Crystal & Case & Functional & Remark & Result \\
\hline
am-HfO$_{2}$ with a surface OH concentration of 6.7 per nm² & Ti atom (bonded to 4 O, and to 2 O of the surface) of intact adsorbed Ti(OMe)4, θ = 0.84 nm⁻² & r2SCAN ΔSCF on r2SCAN+rVV10 geometries & not checked against measurements; one small patch, and a learned potential made the glass; a bond of the surface opens; less sure for a transition metal in a compound & initial-state part of the Ti 2p3/2 shift (relative to Ti bonded to 4 O in gaseous Ti(OMe)4) 1.21 eV \\
clean rutile TiO$_{2}$(110) surface & surface Ti atom (bonded to 5 O, and to N of the adsorbate; 1.0 Å below the adsorbate-free surface's top heavy atom) beside the adsorbed product of the step NH3 → NH2* + H* (NH3 dissociates at a bond to H), θ = 0.87 nm⁻² & r2SCAN ΔSCF on r2SCAN+rVV10 geometries & the product may have lower forms; less sure for a transition metal in a compound & initial-state component of the Ti 2p3/2 binding energy shift with respect to the substrate line -0.08 eV \\